Ti4Ir2Ru in P-1
functional: r²SCAN
mean distance from Ru to its 8 nearest neighbours: 2.666 Å